Computed values

Within LDA, fluorite-type Al2Cu (space group Fm-3m, No. 225) is found to have a density of states within about 0.2 eV of the Fermi energy of 0.282 states/eV per atom and an avg. Fermi velocity v_F of 11.41 10⁵ m/s.

Within HSE06@PBE, Zn4SSeTe2 (space group P3m1) is found to have a calculated width of the largest electronic gap close to E_F of 1.294 eV and a calculated HOMO-LUMO gap of 1.294 eV.

A (11-20) slab of AlBN2 (space group P3m1, No. 156) (4.3 Å thin film) was studied in PET-OMat-S (machine-learned potential), where its surface formation energy equals 1.39 J/m².

Within GFN1-xTB (tight binding), Si5C3 (space group P3m1, No. 156) is found to have a density of states within about 0.4 eV of the Fermi energy of 0.151 states/eV per atom and a ΔE_mix vs. P63/mmc C and P63/mmc Si of 269.5 meV per atom.

Within MS2, a (111) film of Co (about 8 Å thick) is found to have a density of states within about 0.2 eV of the Fermi energy of 0.846 states/eV per atom, a DOS spin polarization near E_F of -62.97 % and a highest spin moment of any atom of 1.858 μB.

A (11-20) slab of KInS2 (space group R-3m, No. 166) (7.8 Å thin film) was studied in LDA (remark: doubtful: it includes the strain energy of another functional's geometry), where its surface formation energy equals 0.45 J/m².

Within MACE-MPA-0+D3(BJ) (machine-learned potential), Al2SeS (space group P3m1) is found to have a cell volume per atom of 23.4 Å³/atom.

A (110) slab of TiTaRu2 (space group Fm-3m, No. 225) (6.6 Å thin film) was studied in PBE (remark: doubtful), where its density of states within about 0.2 eV of the Fermi energy equals 0.759 states/eV per atom.